Simulation summary

- B at the Σ13 (431)[-111] symmetric tilt grain boundary in bcc W, most stable interstitial site, one solute atom per 1.02 nm²: DFT-r2SCAN (remark: this method missed its lab check) solute segregation energy, referenced to an interstitial site in bulk W (negative values favour segregation) -3.31 eV